beta-Ga2O3, arsenic dopant on a gallium site (As_{Ga}), charge +1, spin 1/2, on the Ga site with 4 O at a mean 1.84 Å, about Cs symmetry, nucleus: Ga with 6 O at 1.93 to 2.07 Å, 3.35 Å from the atom with the most spin, mean of 2 alike; r²SCAN on HSE06 geometries (remark: this charge is never the stable one); nuclear quadrupole coupling constant (NQCC) of gallium-69: 10.7 MHz; net spin within the atom's Voronoi cell: 0.004 electrons
wurtzite GaN, vacancy–beryllium defect pair (V_{N}–Be_{Ga}), charge +1, spin 1/2, about C3v symmetry, nucleus: Ga with 4 N at 1.93 to 1.98 Å, 3.08 Å from the atom with the most spin, mean of 6 alike; hybrid DFT (HSE06) (remark: this charge is never the stable one); nuclear quadrupole coupling constant (NQCC) of gallium-69: 10.0 MHz; asymmetry parameter η: 0.56; net spin within the atom's Voronoi cell: 0.004 electrons; PAW-sphere s spin population of the atom: 0.001 electrons; PAW-sphere p spin population of the atom: 0.002 electrons; d-orbital spin population in the atom's PAW sphere: 0.001 electrons